First-principles data

Crystal & Symmetry & System & Method & Remark & Result \\
\hline
alpha-quartz O2Si & - & (Li(i)–Zr(Si)) defect complex, charge state +1 & DFT-r2SCAN & - & Bader effective charge of an individual Si atom at a distance of 3.8 Å from the defect center 3.22 e; Bader effective charge of an individual Si atom at a distance of 4.0 Å from the defect center 3.22 e; average Bader charge of 2 Si atoms 4.1 Å from the defect center 3.23 e; Bader effective charge of an individual O atom at a distance of 4.2 Å from the defect center -1.62 e; Bader effective charge of an individual O atom at a distance of 5.1 Å from the defect center -1.61 e \\
β-N4Si3 & #176 & (O(i)–C(N)) defect complex, charge +1, on the N site with 3 Si at 1.73 Å, atom: Si with 1 O at 1.62 Å and 3 N at 1.67 to 1.70 Å, 1.6 Å from the defect & DFT-r2SCAN & - & ground-state Bader charge of Si 3.10 e; defect-induced change in the Bader charge on silicon 0.02 e \\
H-terminated Si(100)-(2×1) (one H per dimer atom) & - & surface Si atom (bonded to 3 Si, and to O of the adsorbate; 2.6 Å below the adsorbate-free surface's top heavy atom; one of 3 alike) beside reacted RuO4 (split into O2Ru (on Si) and 2 × O (on Si)), coverage = 0.85/nm2 & r²SCAN on r²SCAN+rVV10 geometries & other products may be lower & ground-state Bader charge of Si 0.68 e; Bader charge on Si in the core-hole state, including the charge of the hole -0.45 e; difference between the highest and lowest initial-state Si 2p3/2 shifts of like atoms 0.06 eV \\
clean NiSi(010) (Pnma setting, b the shortest axis) & - & surface Si atom (bonded to 4 Ni and Si, and to N of the adsorbate; level with the adsorbate-free surface's top heavy atom) beside intact adsorbed HNEt2, coverage = 0.89/nm2 & r²SCAN on r²SCAN+rVV10 geometries & the thin slab distorts; the surface is metastable, as it has a lower form & ground-state Bader charge of Si 0.74 e; Bader charge on Si in the core-hole state, including the charge of the hole 0.00 e \\